formula  system  method  nearest-neighbour P–Ca distance, charge state -2 [Å]  Δr(P) from the lattice site, q = -2 [Å]
fluorite calcium fluoride  substitutional P impurity at the F site  DD-RSH-CAM  2.54  0.69